We ran MACE-MPA-0 (machine-learned potential) on Ag3CuAl3 [I4mm] (remark: doubtful: it relaxed to a cell whose proportions differ from the given one's by over 8%; without LO-TO splitting) and found that its highest phonon wavenumber at q = 0 (without LO–TO splitting) is 236 1/cm.
We ran r2SCAN on a neutral Te-on-Pd antisite in Pd2Te3 [R-3m] (35-atom cell) and found that its average nearest-neighbor outward relaxation at the defect site is 0.246 Å and its maximum host-atom displacement is 0.273 Å.
We ran r2SCAN+D3(BJ) on a sheet of MoSeTe [P63mc] (4 layers) and found that its cleavage energy is 0.55 J/m2.
We ran HSE06 on CsIBr2 [R-3m] and found that its calculated E_gap is 3.02 eV.